La-doped monoclinic Hf0.5Zr0.5O2 (P21/c) with La on 12.5% of cation sites and charge-compensating vacancies on 3.12% of O sites, no applied stress, one SQS realization with cell contents Hf14Zr14La4O62 by HSE06 on r2SCAN+rVV10 geometries (remark: not checked against measurements) -> ΔE vs. Pca2_1 -27.5 meV per formula unit
monoclinic gallium oxide, (F_{O} + Va_{Ga}) complex, charge +1, spin 3/2, on the Ga site with 4 O at a mean 1.84 Å and the O site with 3 Ga at a mean 1.91 Å, about Cs symmetry, nucleus: Ga with 6 O at 1.93 to 2.07 Å, 1.99 Å from the atom with the most spin, mean of 2 alike by r2SCAN on HSE06 geometries (remark: the ground state is unsure) -> ⁶⁹Ga quadrupole coupling constant 9.88 MHz, net spin within the atom's Voronoi cell -0.007 electrons
reaction of BCl3 with Si2Cl6 to form BCl2SiCl3 and SiCl4 in the gas phase by PW6B95-D3(BJ)//ωB97X-D3(BJ) (remark: not checked against measurements) -> singlet TS enthalpy relative to isolated reactants (T = 298 K) 218.6 kJ mol⁻¹
step-and-terrace 4H-SiC(000-1) surface, H-covered, with a step height of one bilayer, reaction SiCl2(g) + H* → SiHCl2* (insertion in a surface bond) at a surface Si atom at a step's edge, surface cell area 2.62 nm² by ωB97M-V//r2SCAN+rVV10 with a CCSD(T) cluster correction (remark: not checked against measurements) -> ΔE_ads before reaction (negative if bound) -0.61 eV, E_rxn (product vs. separated reactants) -1.61 eV
clean (001) surface of monoclinic WO3, ordered monolayer of the sulfonic acid C10H5F17O3S (R-SO3H → RSO3* + H*, R = 1H,1H,2H,2H-perfluorodecyl, H* on a surface anion), 3.69 molecules/nm², 2 per cell by rev-vdW-DF2 (remark: this kind of calculation missed its lab check; protons moved, so the layer isn't quite the equation's product) -> height of the monolayer's topmost atom above that of the uncoated surface, excluding hydrogen atoms 14.5 Å
Ga dangling bond with two As and one O back-bond near the Al2O3/cation-terminated In0.5Ga0.5As(001) interface, 0.5 Å into the In0.5Ga0.5As from interface 2, the lower cation-terminated (001) face of In0.5Ga0.5As against Al2O3, total charge 0, reaction: Ga-H + H2O → Ga-OH + H2 by RPBE (remark: one path at one site in one model; an end point may not be fully relaxed; the path dips below its end; the products have a lower arrangement; not checked against measurements) -> reaction energy, ΔE 0.24 eV
Mg2Ni3Si Laves phase, (10-11) single crystal, in-plane transport perpendicular to [01-1-1], fully diffuse surface scattering (p = 0) by r2SCAN + a Boltzmann size-effect model (remark: not checked against measurements; its bulk resistivity comes from a calculation that missed its lab check) -> electrical resistivity at T = 295 K for a square cross-section interconnect line with 5 nm width 64.1 μΩ·cm, electrical resistivity at T = 295 K for a square cross-section interconnect line with 10 nm width 42.1 μΩ·cm, electrical resistivity at T = 295 K for a square cross-section interconnect line with 20 nm width 30.4 μΩ·cm
CCCCC/RuSi(110) (CsCl-type, Ru/Si-terminated) by RPBE//rev-vdW-DF2 (remark: the same calculation in rev-vdW-DF2 missed its lab check) -> E_f (vs. CH4(g), H2(g)) 11.72 eV
gaseous GeF4(OH2), name: aquatetrafluorogermanium by ωB97X-D3(BJ) -> maximum bond angle θ(F-Ge-O) 177 °
surface dissociation step CH3C(CH2)CH2* + * → CH3C(CH)CH2* + H* on Al/Rh-terminated RhAl(110) by optB88-vdW//rev-vdW-DF2 (remark: not checked against measurements) -> reaction energy at infinite separation of the adsorbed species 0.42 eV
N on O's site in amorphous In-Ga-Zn oxide (In:Ga:Zn = 3:1:2), at an O site originally bonded to Ga at 1.95 Å, In at 2.08 Å, In at 2.19 Å, In at 2.27 Å, Fermi level at the conduction band minimum, against ½N2 and ½O2 by r²SCAN (remark: a learned potential made the glass; not checked against measurements, and a related check on crystals missed; a single hole may be bound too weakly; one site in one model) -> E_f (q = 0) 4.54 eV
the gas-phase dissociative ionization e⁻ + Si(SiH3)Cl2 → Si(SiH3)Cl + Cl⁺ + 2 e⁻ by B2GP-PLYP-D3(BJ)//ωB97X-D3(BJ) (remark: not checked against measurements) -> thermodynamic threshold (T = 0 K) 16.47 eV
α-quartz silica in P3_221, #154, (Mg_{Si} + N_{O}) complex, charge +2, spin 1/2, about C1 symmetry, nucleus: Si with 4 O at 1.59 to 1.70 Å, 2.71 Å from the atom with the most spin by r2SCAN on HSE06 geometries (remark: the isotropic part lacks core polarization) -> isotropic hyperfine interaction with the ²⁹Si nucleus -15.9 MHz, silicon-29 dipolar hyperfine coupling constant (A∥ − A_iso)/2 -1.76 MHz
atomic Ni adsorbed on Al/Ni-terminated NiAl(110) by optB88-vdW//rev-vdW-DF2 (remark: the same calculation in rev-vdW-DF2 missed its lab check) -> formation energy referenced to solid Ni 0.92 eV
La3GaBr3 in Pm-3m, #221, r2SCAN-relaxed structure by PBEsol (remark: without dispersion, so weakly bound layers or chains may lie too far apart) -> areal ballistic conductance for transport normal to the (001) plane 0.156 ×10¹⁵ S/m², areal ballistic conductance for transport normal to the (110) plane 0.155 ×10¹⁵ S/m², areal ballistic conductance for transport normal to the (111) plane 0.156 ×10¹⁵ S/m²
aqueous [WO2(C9H6NO)(OH)(H2O)], distorted octahedral, singlet, ligand bound by 1 phenolic O and 1 ring N; ligand, in any protonation state: 8-hydroxyquinolinate by B3LYP-D4/C-PCM with no outer waters -> distance from the most positive H to its bonded O atom 0.972 Å, zero-point energy correction 458.3 kJ mol⁻¹, CN of W 6
silver in Fm-3m, #225, Ag-site Pb at the (111) ISF by RPBE on rescaled r2SCAN geometries (VASP) (remark: not checked against measurements) -> E_seg at the site nearest the fault plane, negative for binding -0.021 eV
the gas-phase oxygen transfer OsO4 + CO → OsO3 + CO2 by transition-state theory with Eckart tunneling on PBE0-D3(BJ)//ωB97X-D3(BJ) (remark: the same calculation in ωB97M-V missed its lab check on rates; spin-contaminated) -> log10 of the high-pressure-limit rate constant (cm³ molecule⁻¹ s⁻¹) at 100 °C -31.9, log10 of the high-pressure-limit rate constant (cm³ molecule⁻¹ s⁻¹) at 200 °C -27.8, log10 of the high-pressure-limit rate constant (cm³ molecule⁻¹ s⁻¹) at 300 °C -25.0, log10 of the high-pressure-limit rate constant (cm³ molecule⁻¹ s⁻¹) at 400 °C -23.1
F_O in low-density a-InGaZnO4 (5.53 g/cm³), O site, original bond lengths 1.90 Å (Ga), 2.02 Å (Zn), 2.11 Å (In), 2.12 Å (Zn) by HSE06 (relaxed in HSE06) (remark: a learned potential made the glass; not checked against measurements; one site in one model) -> energy change on filling the oxygen vacancy from ½F2 (charge 0 before and +1 after, Fermi level at the conduction band edge, negative if favourable) -4.15 eV, energy change on filling the oxygen vacancy from ½F2 (charge +2 before and +1 after, Fermi level at the conduction band edge, negative if favourable) -4.13 eV
gaseous Cu(C5Me5) by ωB97M-V//PBE0-D3(BJ) -> spin multiplicity of the ground state 1
gas-phase dissociative ionization e⁻ + V(vinyl)Cl3 → VCl3 + C2H3⁺ + 2 e⁻ by B2GP-PLYP-D3(BJ)//ωB97X-D3(BJ) (remark: not checked against measurements) -> thermodynamic threshold (T = 0 K) 10.93 eV
adsorbate-free hexagonal La2O3(0001), C atom (in C2H3O2; bonded to 3 H and C) of reacted acetic acid (split into C2H3O2 (on La) and H (on O)), θ = 0.83 nm⁻² by PBEsol ΔSCF on r2SCAN+rVV10 geometries (remark: not checked against measurements; other products may be lower; a little less sure, as it converged slowly) -> C 1s core-electron binding energy shift (ΔCEBE) relative to C bound to 3 H and C in an isolated AcOH molecule -1.49 eV
Ni2Si in Pnma, 0.2 at.% excess Ni by PBEsol + dilute-defect thermodynamics (remark: the same calculation in r2SCAN missed its lab check on diffusion in compounds) -> effective activation energy of Ni vacancy diffusion along the c axis at 300 °C (formation + migration) 2.33 eV, Q_eff ∥ c (300 °C, Si antisite-vacancy pair, formation + migration) 5.68 eV, apparent activation energy for diffusion parallel to c by the Ni interstitial mechanism at 300 °C, formation and migration energies combined 3.40 eV, apparent activation energy for diffusion parallel to c by the Si interstitial mechanism at 300 °C, formation and migration energies combined 5.75 eV
substrate-free HfO2 film with a thickness of 5 cation layers, cut parallel to the (111) plane of the polar Pca21 crystal, polar c direction, ε∥ = +3% (biaxial), each 48 Å² cell carrying 1 extra OH⁻ on its positive surface and 1 extra H⁺ on its negative surface by r2SCAN+rVV10 (remark: not checked against measurements) -> expansion (+) or contraction (−) of the 1–2 cation layer spacing relative to bulk (numbering starts at the face the polarization points toward) -0.2 %, expansion (+) or contraction (−) of the 2–3 cation layer spacing relative to bulk (numbering starts at the face the polarization points toward) -0.1 %, expansion (+) or contraction (−) of the 3–4 cation layer spacing relative to bulk (numbering starts at the face the polarization points toward) 0.1 %, expansion (+) or contraction (−) of the 4–5 cation layer spacing relative to bulk (numbering starts at the face the polarization points toward) -0.5 %